{"compound": "cubic Ba4As3", "space_group": "I-43d", "method": "r2SCAN+rVV10", "magnetic moment per atom [μB/atom]": 0.05}
{"compound": "monoclinic MnMgCl6", "space_group": "C2", "method": "r2SCAN+U+rVV10", "electron mass 9° off the [101] direction [m0]": 1.3, "b-axis electron effective mass [m0]": 3.6, "electron mass 9° off the [10−1] direction [m0]": 10}
{"compound": "GdSbSe", "space_group": "P4/nmm", "method": "r2SCAN+rVV10", "volume per atom [Å³ per atom]": 25.5}
{"compound": "tetragonal Au3SrGe", "space_group": "I4mm", "method": "r2SCAN", "CIELAB lightness L*": 85, "a* (CIELAB colour)": -1, "CIE b*": 7, "C*_ab": 7}